r2SCAN predicts that Mn2Si (manganese silicide) (Pnma) has an average partial charge on manganese by Bader partitioning of 0.29 e and an average partial charge on silicon by Bader partitioning of -0.58 e.